r2SCAN meta-GGA gives an extra H atom in amorphous W64B20N16 (in one cell, at the highest saddle of the easiest endless path, with nearby atoms W 1.74, W 1.79, W 1.86 Å away, without zero-point energy) (remark: not checked against measurements; for H in metallic glasses such barriers are mostly above the measured ones; a learned potential made the glass) an E_a,perm (per atom, vs. H2 gas) of 1.05 eV and a diffusion activation energy E_D of 1.14 eV.

r2SCAN meta-GGA gives one additional S atom incorporated in an amorphous Ti35Si22N43 matrix (one supercell, at the highest saddle point of the lowest-barrier percolating path, neighbors N 1.95, Ti 2.35, Ti 2.46, Ti 2.48, Ti 2.50, Ti 2.93 Å, no zero-point energy) (remark: not checked against measurements; the glass itself settled at a saddle, which makes this unsure; for H in metallic glasses such barriers are mostly above the measured ones; a learned potential made the glass) an activation energy for permeation per atom relative to triplet S2 gas of 1.04 eV.

RPBE on rescaled r²SCAN geometries predicts that one additional Br atom incorporated in an amorphous Ti37Al27C36 matrix (in one cell, at the highest saddle of the easiest endless path, with nearby atoms Al 2.35, Ti 2.44, Al 2.60, Ti 2.64, Al 2.69 Å away, without zero-point energy) (remark: not checked against measurements; for H in metallic glasses such barriers are mostly above the measured ones; a learned potential made the glass) has an E_a,perm (per atom, vs. Br2 gas) of 4.02 eV.

RPBE on rescaled r²SCAN geometries predicts that one additional Cl atom incorporated in an amorphous W4N matrix (in one cell, at the highest saddle of the easiest endless path, with nearby atoms W 2.33, W 2.39, W 2.47, W 2.52, N 2.60, W 2.71, W 2.97 Å away, without zero-point energy) (remark: not checked against measurements; an unconverged hop may be higher; for H in metallic glasses such barriers are mostly above the measured ones; a learned potential made the glass) has an E_a,perm (per atom, vs. Cl2 gas) of 4.41 eV.

r2SCAN meta-GGA predicts that one additional O atom incorporated in an amorphous Ti47N33O20 matrix (without zero-point correction, top of the lowest-barrier long-range migration path in one cell, titanium neighbors at 2.02, 2.02 and 2.28 Å) (remark: not checked against measurements; a cell of the glass isn't fully settled; the settled glass's own saddles weren't calculated, which makes the barrier unsure; one hop may have a higher saddle; exchange with the host's own atoms wasn't searched, and may be easier; for H in metallic glasses such barriers are mostly above the measured ones; a learned potential made the glass) has an activation energy for permeation per atom relative to triplet O2 gas of -2.44 eV.

r2SCAN meta-GGA predicts that one additional O atom incorporated in an amorphous Ru80P20 matrix (average over simulation cells, zero-point energy not included) (remark: not checked against measurements; for H in metallic glasses such barriers are mostly above the measured ones; a learned potential made the glass) has an activation energy for permeation per atom relative to triplet O2 gas of 0.76 eV.